crystal & space group & theory & result \\
\hline
PbTeF$_6$ & P2$_1$/c & r2SCAN & DOS effective mass m$_d$* of the conduction band 4.4 m_0; N$_c$ at 300 K 2.3e+20 cm^-3; splitting between the lowest and second-lowest conduction bands 0.00 eV; hole effective mass m$_p$* 2.5 m_0; m$_{dh}$* 3.2 m_0; effective valence band density of states (300 K) 1.4e+20 cm^-3 \\
Cl2 I4 Rb2 U1 & C2/m, no. 12 & r2SCAN+U & DOS effective mass m$_d$* of the conduction band 10 m_0; N$_c$ at 300 K 7.9e+20 cm^-3; ΔE to next CB (same spin) 0.00 eV; absolute energy difference between the majority- and minority-spin conduction band edges 0.96 eV; hole effective mass m$_p$* 1.6 m_0; m$_{dh}$* 0.99 m_0 \\
radium lanthanum copper sulfide RaLaCuS$_3$ & Cmcm & r2SCAN+rVV10 & DOS effective mass m$_d$* of the conduction band 0.66 m_0; N$_c$ at 300 K 1.3e+19 cm^-3; splitting between the lowest and second-lowest conduction bands 0.50 eV; hole effective mass m$_p$* 1.7 m_0; m$_{dh}$* 1.8 m_0; effective valence band density of states (300 K) 5.9e+19 cm^-3 \\
suolunite (Ca$_2$Si$_2$O$_5$(OH)$_2$·H$_2$O) & - & r2SCAN & DOS effective mass m$_d$* of the conduction band 0.47 m_0; N$_c$ at 300 K 8.1e+18 cm^-3; splitting between the lowest and second-lowest conduction bands 1.53 eV; hole effective mass m$_p$* 6.2 m_0; m$_{dh}$* 5.1 m_0; effective valence band density of states (300 K) 2.9e+20 cm^-3 \\
C$_5$H$_{11}$NO$_5$ & Cc & r2SCAN+rVV10 & DOS effective mass m$_d$* of the conduction band 9.6 m_0; N$_c$ at 300 K 7.5e+20 cm^-3; splitting between the lowest and second-lowest conduction bands 0.03 eV; hole effective mass m$_p$* 8.3 m_0; m$_{dh}$* 15 m_0; effective valence band density of states (300 K) 1.4e+21 cm^-3 \\
cesium gold hydride Cs$_2$AuH$_5$ & I4mm & r2SCAN & DOS effective mass m$_d$* of the conduction band 1.5 m_0; N$_c$ at 300 K 4.5e+19 cm^-3; splitting between the lowest and second-lowest conduction bands 2.15 eV; hole effective mass m$_p$* 1.8 m_0; m$_{dh}$* 3.7 m_0; effective valence band density of states (300 K) 1.8e+20 cm^-3 \\
cobaltoblödite (Na$_2$Co(SO$_4$)$_2$·4H$_2$O) & - & r2SCAN+U & DOS effective mass m$_d$* of the conduction band 18 m_0; N$_c$ at 300 K 1.9e+21 cm^-3; ΔE to next CB (same spin) 0.00 eV; absolute energy difference between the majority- and minority-spin conduction band edges 1.26 eV; m$_{dh}$* 12 m_0; effective valence band density of states (300 K) 1e+21 cm^-3 \\
C$_9$H$_{11}$NO$_4$S & P2$_1$ & r2SCAN+rVV10 & DOS effective mass m$_d$* of the conduction band 6.2 m_0; N$_c$ at 300 K 3.9e+20 cm^-3; splitting between the lowest and second-lowest conduction bands 0.00 eV; hole effective mass m$_p$* 7.9 m_0; m$_{dh}$* 13 m_0; effective valence band density of states (300 K) 1.1e+21 cm^-3 \\
lithium copper cobalt oxide Li$_4$CuCo$_5$O$_{12}$ & C2/m & r2SCAN+U & DOS effective mass m$_d$* of the conduction band 13 m_0; N$_c$ at 300 K 1.2e+21 cm^-3; ΔE to next CB (same spin) 0.46 eV; hole effective mass m$_p$* 17 m_0; m$_{dh}$* 9.9 m_0; effective valence band density of states (300 K) 7.8e+20 cm^-3 \\
francium copper gallium fluoride FrCuGaF$_6$ & Imma & r2SCAN & DOS effective mass m$_d$* of the conduction band 11 m_0; N$_c$ at 300 K 8.7e+20 cm^-3; ΔE to next CB (same spin) 2.89 eV; hole effective mass m$_p$* 22 m_0; m$_{dh}$* 12 m_0; effective valence band density of states (300 K) 1e+21 cm^-3 \\
calcium mercury gallium bromide CaHgGa$_2$Br$_8$ & R-3 & r2SCAN+rVV10 & DOS effective mass m$_d$* of the conduction band 4.6 m_0; N$_c$ at 300 K 2.5e+20 cm^-3; splitting between the lowest and second-lowest conduction bands 0.01 eV; hole effective mass m$_p$* 7.9 m_0; m$_{dh}$* 14 m_0; effective valence band density of states (300 K) 1.3e+21 cm^-3 \\
strontium lead telluride Sr$_3$PbTe$_4$ & Pmmm & r2SCAN+rVV10 & DOS effective mass m$_d$* of the conduction band 0.89 m_0; N$_c$ at 300 K 2.1e+19 cm^-3; splitting between the lowest and second-lowest conduction bands 0.84 eV; hole effective mass m$_p$* 0.28 m_0; m$_{dh}$* 1.1 m_0; effective valence band density of states (300 K) 2.9e+19 cm^-3 \\
β-Ca$_3$Al$_2$N$_4$ & - & r2SCAN & DOS effective mass m$_d$* of the conduction band 1.5 m_0; N$_c$ at 300 K 4.4e+19 cm^-3; splitting between the lowest and second-lowest conduction bands 0.29 eV; hole effective mass m$_p$* 1.1 m_0; m$_{dh}$* 1.8 m_0; effective valence band density of states (300 K) 6.2e+19 cm^-3 \\
PmSI & R-3m & r2SCAN+rVV10 & DOS effective mass m$_d$* of the conduction band 3.8 m_0; N$_c$ at 300 K 1.9e+20 cm^-3; splitting between the lowest and second-lowest conduction bands 0.65 eV; hole effective mass m$_p$* 0.90 m_0; m$_{dh}$* 0.90 m_0; effective valence band density of states (300 K) 2.2e+19 cm^-3 \\
Pb2ScSbO6 & C2/c & r2SCAN & DOS effective mass m$_d$* of the conduction band 0.39 m_0; N$_c$ at 300 K 6.1e+18 cm^-3; splitting between the lowest and second-lowest conduction bands 0.65 eV; hole effective mass m$_p$* 1.2 m_0; m$_{dh}$* 3.0 m_0; effective valence band density of states (300 K) 1.3e+20 cm^-3 \\
SmCoB5O10 & P21/c & r2SCAN+U & DOS effective mass m$_d$* of the conduction band 26 m_0; N$_c$ at 300 K 3.4e+21 cm^-3; ΔE to next CB (same spin) 0.00 eV; absolute energy difference between the majority- and minority-spin conduction band edges 1.97 eV; hole effective mass m$_p$* 32 m_0; m$_{dh}$* 9.9 m_0 \\